Calculated properties

r2SCAN+rVV10 run on a-As40Te25S35 (at.%) (remark: a learned potential made the glass) finished: site-averaged As Born charge = 1.60 e, site-averaged S Born charge = -1.51 e, site-averaged Te Born charge = -0.42 e
r2SCAN+rVV10 run on a-HfO2–TeO2 (91 mol% HfO2, 9 mol% TeO2) (remark: a learned potential made the glass) finished: site-averaged Hf Born charge = 4.97 e, site-averaged O Born charge = -2.45 e, site-averaged Te Born charge = 4.20 e